Calculated properties

At the r2SCAN level, B migration by the interstitial mechanism in NbC [Fm-3m] (at the highest saddle for diffusion in three dimensions, B next to 2 C) shows a lower vibrational energy ħω of B perpendicular to the migration path (host atoms fixed) of 116 meV and a vibrational quantum of B for the higher of two modes orthogonal to the reaction coordinate (rigid host) of 136 meV. At the r2SCAN level, the B interstitial in cubic elemental tantalum (Ta) [#229] (ground-state configuration, B adjacent to 6 Ta) shows a lowest of the three local vibrational mode energies of B (host atoms fixed) of 70 meV, a B LVM energy (middle of 3 modes, fixed host) of 70 meV and a vibrational quantum hν of B in a rigid host (stiffest of three modes) of 103 meV. According to r2SCAN, B diffusing interstitially in orthorhombic zirconium disilicide (ZrSi$_{2}$) [#63] (equilibrium configuration B replacing Si (host Si ejected), highest transition state on the [001] path, 2-fold Si coordination, Si sublattice displaced off ideal sites) has a lower vibrational energy ħω of B perpendicular to the migration path (host atoms fixed) of 53 meV and a vibrational quantum of B for the higher of two modes orthogonal to the reaction coordinate (rigid host) of 102 meV. According to r2SCAN, B diffusing interstitially in orthorhombic dinickel silicide (Ni$_{2}$Si) [#62] (at the highest-energy saddle point for 3D diffusion, B coordinated by 5 Ni and 2 Si) has a lower vibrational energy ħω of B perpendicular to the migration path (host atoms fixed) of 51 meV and a vibrational quantum of B for the higher of two modes orthogonal to the reaction coordinate (rigid host) of 115 meV.